First-principles data

crystal	space group	case	functional	result
monoclinic Ba₂CaO₆U(010) surface	P2₁/c, monoclinic	film 6.1 angstroms in thickness	HSE06 hybrid DFT	computed direct band gap 3.388 eV
SrMgAgAl2	Imm2	neutral Sr vacancy, 25-atom cell	r2SCAN meta-GGA	DOS near EF (about ±0.4 eV) 0.475 states/eV per atom
Mn2FeCoN4	I-4	-	DFT-LDA	DOS near EF (about ±0.4 eV) 0.825 states/eV per atom
geikielite (MgO₃Ti)	R3̄, rhombohedral	Lu-for-Ti substitution, 1 out of 8	r²SCAN+rVV10	M_tot per cell 1 μ_B; largest single-site spin moment (m_max) 0.112 μ_B